DFT results

Task: estimate the ωB97M-V//PBE0-D3(BJ) result for the gas-phase reaction Sn(NEtMe)4 → Sn(NHMe)(NEtMe)3 + C2H4 (remark: not checked against measurements).
Answer: one-step activation enthalpy at 298 K 264.6 kJ mol⁻¹, one-step activation free energy at 298 K and 1 bar 264 kJ mol⁻¹, one-step activation free energy at 500 K and 1 bar 264 kJ mol⁻¹ and one-step activation free energy at 700 K and 1 bar 264 kJ mol⁻¹

Task: estimate the CCSD(T)//ωB97X-D3(BJ) result for vapor-phase SiH4 addition to OsO4 producing OsO2(SiH3O)(OH) (remark: not checked against measurements; its basis overbinds saddles with such heavy atoms, so the barrier is probably too low).
Answer: enthalpy of activation at 298 K (singlet pathway, from separated reactants) 71.3 kJ mol⁻¹

Task: estimate the ωB97M-V//PBE0-D3(BJ) result for the gas-phase reaction Y(iPr-amd)3 + H2O → Y(OH)(iPr-amd)2 + HiPr-amd (iPr-amd: N,N'-diisopropylacetamidinato) (remark: not checked against measurements; the saddle lies below the separated products; the reactants first form a complex; the barrier from the reactants' complex may be much higher).
Answer: ΔH‡ (298 K), one step, relative to separated reactants -48.6 kJ mol⁻¹, Gibbs free energy of activation at 298 K and 1 bar (one step, relative to separated reactants) 3 kJ mol⁻¹, Gibbs free energy of activation at 500 K and 1 bar (one step, relative to separated reactants) 37 kJ mol⁻¹ and Gibbs free energy of activation at 700 K and 1 bar (one step, relative to separated reactants) 71 kJ mol⁻¹

Task: estimate the r2SCAN-D4//ωB97X-D3(BJ) result for the reaction MoBr4(g) + SiH4(g) → Mo(SiH3)Br3(g) + HBr(g) (remark: not checked against measurements).
Answer: enthalpy barrier at 298 K with respect to the free reactants on the triplet potential energy surface 113.5 kJ mol⁻¹

Task: estimate the CCSD(T)//PBE0-D3(BJ) result for the gas-phase reaction NCCHO → HCN + CO (remark: the same calculation in ωB97M-V missed its lab check on main-group barriers).
Answer: ΔH‡(298 K), single step 270.6 kJ mol⁻¹

Q: What does r2SCAN-D4//PBE0-D3(BJ) give for the gas-phase reaction SiH2F2 → SiF2 + H2 (remark: the same calculation in ωB97M-V missed its lab check on main-group barriers)?
A: The ΔH‡(298 K), single step is 335.9 kJ mol⁻¹.

Task: estimate the ωB97M(2)//PBE0-D3(BJ) result for the gas-phase reaction Ge(vinyl)Cl3 → GeHCl3 + C2H2 (remark: not checked against measurements).
Answer: one-step activation enthalpy at 298 K 408.7 kJ mol⁻¹

Q: What does ωB97M-V//PBE0-D3(BJ) give for the gas-phase reaction cyclo[CH(SiCl3)CHCHCHCH] → cyclo[C(SiCl2)CHCHCHCH] + HCl (remark: this method missed its lab check on main-group barriers; the saddle lies below the separated products)?
A: The ΔH‡(298 K), single step is 297.3 kJ mol⁻¹.

Task: estimate the ωB97M-V//ωB97X-D3(BJ) result for the gas-phase protolysis Rh(CH2CHCHCH2)Cp + N2H4 → Rh(CH2CHCHCH2)(NH2NH) + CpH (remark: this method missed its lab check on activation energies; the saddle lies below the separated products).
Answer: enthalpy of activation at 298 K (singlet pathway, from separated reactants) 142.5 kJ mol⁻¹

Q: What does ωB97M-V//ωB97X-D3(BJ) give for the gas-phase conversion of Nb(CH3)3Cl2 to Nb(CH3)2Cl3 via protonolysis by HCl with release of CH4 (remark: this method missed its lab check on activation energies)?
A: The enthalpy of activation at 298 K (singlet pathway, from separated reactants) is 39.5 kJ mol⁻¹.

Q: What does ωB97M-V//PBE0-D3(BJ) give for the gas-phase reaction In(NEtMe)3 + NH3 → In(NH2)(NEtMe)2 + HNEtMe (remark: not checked against measurements; the saddle lies below the separated products; the reactants first form a complex; the barrier from the reactants' complex may be much higher)?
A: The ΔH‡ (298 K), one step, relative to separated reactants is -29.9 kJ mol⁻¹, the Gibbs free energy of activation at 298 K and 1 bar (one step, relative to separated reactants) is 18 kJ mol⁻¹, the Gibbs free energy of activation at 500 K and 1 bar (one step, relative to separated reactants) is 52 kJ mol⁻¹ and the Gibbs free energy of activation at 700 K and 1 bar (one step, relative to separated reactants) is 84 kJ mol⁻¹.

Q: What does r2SCAN-D4//PBE0-D3(BJ) give for the gas-phase reaction SiH2(NHtBu)2 + H2O → SiH(NHtBu)2(OH) + H2 (remark: not checked against measurements; the barrier from the reactants' complex may be much higher)?
A: The ΔH‡ (298 K), one step, relative to separated reactants is 105.7 kJ mol⁻¹.